HSE06 with spin-orbit coupling where it matters, at 300 K gives CdAs$_{2}$O$_{6}$ [P$\bar{3}$1m, #162] a density of states effective mass for electrons m$_{de}$ with the HSE06 hybrid functional of 0.30 mₑ.
HSE06 with spin-orbit coupling where it matters, at 300 K predicts that Ag$_{2}$CdO$_{4}$ (silver cadmium oxide) [I4$_{1}$/amd, #141] has a density of states effective mass for electrons m$_{de}$ with the HSE06 hybrid functional of 4.11 mₑ.
HSE06 with spin-orbit coupling where it matters, at 300 K predicts that SrCa$_{2}$CdO$_{4}$ (strontium calcium cadmium oxide) [R$\bar{3}$m, #166] has a density of states effective mass for electrons m$_{de}$ with the HSE06 hybrid functional of 0.50 mₑ.
HSE06 with spin-orbit coupling where it matters, at 300 K predicts that InGaO$_{3}$ (indium gallium oxide) [Pna2$_{1}$, #33] has a density of states effective mass for electrons m$_{de}$ with the HSE06 hybrid functional of 0.24 mₑ.
HSE06 with spin-orbit coupling where it matters, at 300 K predicts that LaAgO$_{2}$ (lanthanum silver oxide) [R$\bar{3}$m, #166] has a density of states effective mass for electrons m$_{de}$ with the HSE06 hybrid functional of 1.75 mₑ.
HSE06 with spin-orbit coupling where it matters, at 300 K gives Mg$_{4}$CdO$_{5}$ (magnesium cadmium oxide) [R$\bar{3}$m, #166] a density of states effective mass for electrons m$_{de}$ with the HSE06 hybrid functional of 0.49 mₑ.
HSE06 with spin-orbit coupling where it matters, at 300 K predicts that cubic diamond (C) has a density of states effective mass for electrons m$_{de}$ with the HSE06 hybrid functional of 1.60 mₑ.
HSE06 with spin-orbit coupling where it matters, at 300 K predicts that NaCl-type SrO has a density of states effective mass for electrons m$_{de}$ with the HSE06 hybrid functional of 1.19 mₑ.
HSE06 with spin-orbit coupling where it matters, at 300 K predicts that Bi2CdO4 [I4/mmm] has a density of states effective mass for electrons m$_{de}$ with the HSE06 hybrid functional of 0.36 mₑ.
HSE06 with spin-orbit coupling where it matters, at 300 K predicts that Ga$_{2}$Ge$_{2}$O$_{7}$ [P2/m, #10] has a density of states effective mass for electrons m$_{de}$ with the HSE06 hybrid functional of 0.28 mₑ.
hybrid DFT (HSE06) predicts that BeZnGeSiN$_{4}$ [Pmc2$_{1}$, #26] has a density of states effective mass for electrons m$_{de}$ with the HSE06 hybrid functional of 0.34 mₑ, an electron Fermi-surface complexity factor calculated with the HSE06 hybrid functional of 1, a HSE06 conduction-band effective mass in the light-mass direction of 0.33 mₑ, a HSE06 conduction-band effective mass in the heavy-mass direction of 0.39 mₑ, a minimum same-k energy spacing from the lowest conduction band to the next near the conduction band minimum in HSE06 of 1.33 eV and an assured electron complexity factor (HSE06) of 1.
HSE06 with spin-orbit coupling where it matters, at 300 K predicts that SrC$_{2}$ (strontium carbide) [P4$_{2}$/mmc, #131] has a density of states effective mass for electrons m$_{de}$ with the HSE06 hybrid functional of 0.48 mₑ.
HSE06 with spin-orbit coupling where it matters, at 300 K gives Ga$_{2}$ZnMg$_{2}$BaGe$_{2}$O$_{10}$F$_{2}$ [C2, #5] (carriers: electrons) a density of states effective mass for electrons m$_{de}$ with the HSE06 hybrid functional of 0.41 mₑ.
HSE06 with spin-orbit coupling where it matters, at 300 K gives CaNdAlO$_{4}$ (calcium neodymium aluminum oxide) [Pnma, #62] (remark: without spin-orbit coupling) a density of states effective mass for electrons m$_{de}$ with the HSE06 hybrid functional of 0.52 mₑ.
HSE06 with spin-orbit coupling where it matters, at 300 K gives SrAl$_{4}$O$_{7}$ (strontium aluminum oxide) [C2/c, #15] (carriers: electrons) a density of states effective mass for electrons m$_{de}$ with the HSE06 hybrid functional of 0.43 mₑ.
HSE06 with spin-orbit coupling where it matters, at 300 K gives BaGeSiO$_{5}$ [P2$_{1}$2$_{1}$2$_{1}$, #19] (carriers: electrons) a density of states effective mass for electrons m$_{de}$ with the HSE06 hybrid functional of 0.51 mₑ.
HSE06 with spin-orbit coupling where it matters, at 300 K predicts that pyrite-type ZnO$_{2}$ has a density of states effective mass for electrons m$_{de}$ with the HSE06 hybrid functional of 9.85 mₑ.
HSE06 with spin-orbit coupling where it matters, at 300 K predicts that Ca7MgMn15BeP16 [P1] (carriers: electrons) (remark: without spin-orbit coupling) has a density of states effective mass for electrons m$_{de}$ with the HSE06 hybrid functional of 0.58 mₑ.